Q: What does PBEsol on HSE06 geometries give for a F-for-O substitution adjacent to an O vacancy ($\mathrm{F_{O}}$–$\mathrm{V_{O}}$) in zircon-type hafnium silicate (charge -2, spin 1/2, about Cs symmetry, nucleus: Hf with 7 O at 2.20 to 2.72 Å and 1 Si at 2.51 Å, with the most spin)?
A: The net spin on the atom (in its Voronoi cell) is 0.382 electrons.

Task: estimate the r2SCAN+rVV10 result for the reaction CH3* + H* → CH4(g) (recombinative desorption) at two neighbouring top atoms (N-CH3 and N-H) on H/InN(000-1), with the reaction site excluded from the H coverage (three out of four top-layer atoms carry H, 1.30 nm² simulation cell) (remark: not checked against measurements).
Answer: reaction energy (to the separated products) 3.54 eV

Q: What does spin-polarized r2SCAN+rVV10 on geometries relaxed without spin give for a shorted capacitor of polar (Pca21) Hf0.5Zr0.5O2 (001) between O-ended IrO2(100) electrodes (8 cation planes thick, ordered alloy, rutile IrO2 strained to fit the film, abrupt single-domain model, polarization counted from cubic fluorite, with 1/2 N added for each outermost cation at its top interface, polarized toward the top interface) (remark: not checked against measurements; the reference film became distorted at an interface; includes any change in the interface's reconstruction)?
A: The energy change from the stoichiometric interface (relative to N2 at 0 K, uncorrected) is 1.69 eV per N added.

Task: estimate the LDA on r2SCAN+rVV10 geometries result for a shorted capacitor of polar (Pca21) ZrO2 (001) on Ti-ended TiN(111) and under Mo(110) (8 cation planes thick, rock-salt TiN and bcc Mo strained to fit the film, abrupt single-domain model, polarization counted from cubic fluorite) (remark: not checked against measurements).
Answer: energy difference between the polarities (polarized up minus down) -0.46 J/m²

Q: What does HSE06 on r2SCAN geometries give for an O atom (bonded to 4 Zn; 2.46 Å from the defect) at an O vacancy (charge 0; the missing O was bonded to 1 Ga and 2 Zn; nearest metals Zn at 1.3 Å, Ga at 1.6 Å, Zn at 2.2 Å, Zn at 3.4 Å and Ga at 3.4 Å) in Ga-Zn-O in the amorphous phase (Ga:Zn at. ratio 1:2) (remark: such values missed their lab check; a learned potential made the glass)?
A: The quadrupole coupling C_Q of ¹⁷O is 3.91 MHz.

Q: What does ωB97M-V//ωB97X-D3(BJ) give for the gas-phase adduct of MoO(NH$_{2}$)$_{3}$Cl with NH$_{3}$ preceding protonolysis to MoO(NH$_{2}$)$_{4}$ and HCl (spin singlet) (remark: not checked against measurements)?
A: The enthalpy at 298 K relative to the separated reactants is -25.1 kJ/mol.

Task: estimate the optB88-vdW//rev-vdW-DF2 result for SiHCl$_{3}$ on IrSi(011) (axes b < a < c), Si termination, precovered with 19.1 Ir per nm² (slab cell with a surface area of 1.57 nm²) (remark: the same calculation in rev-vdW-DF2 missed its lab check on clean surfaces; the surface itself rearranges; it may split as it lands; it binds differently on the clean surface).
Answer: change in adsorption energy from the clean surface (positive if weaker) -0.19 eV

Task: estimate the HSE06 on r2SCAN geometries result for a Ga atom (bonded to 4 O at 1.81 to 1.90 Å) in amorphous In-Ga oxide (In:Ga = 1:5) (defect-free, quenched sample 6) (remark: such values missed their lab check; a learned potential made the glass).
Answer: quadrupole coupling C_Q of ⁷¹Ga -20.7 MHz